DFT results

| formula | space group | method | Hill-averaged shear modulus GH [GPa] | polycrystalline Young's modulus (Hill) [GPa] | VRH Poisson's ratio | isotropic aggregate VP [km s⁻¹] | transverse acoustic velocity vT in polycrystalline form [km s⁻¹] | θD from the mean sound velocity [K] |
|---|---|---|---|---|---|---|---|---|
| Nb5Sn | Cmmm | MACE-MPA-0 (machine-learned potential) | 50.53 | 138.5 | 0.371 | 5.338 | 2.420 | 306.0 |